[r2SCAN] Ti2CrCN2 (Immm), (001) surface, 13.3 Å film: average distance from each atom to its closest neighbor = 2.069 Å, separation of the film's two opposite outermost atomic planes = 11.90 Å, minimum distance between any two atoms = 2.008 Å
[HSE06] SrHgO2 (R-3m), Ag substituting for Hg, 1 in 7: computed largest Eg near the Fermi energy = 2.496 eV, computed electronic gap between occupied and empty levels = 1.361 eV, net spin magnetic moment per cell = 1 μ_B, maximum spin magnetic moment on a single atom = 0.339 μ_B
[LDA] W2CrPdN (P4/mmm): DOS within ~0.4 eV of EF = 0.924 states/eV per atom
[PBEsol] In5AlSb6 (P3m1), neutral Li interstitial, 36-atom cell, from the pure elements (remark: doubtful): defect formation energy = -0.31 eV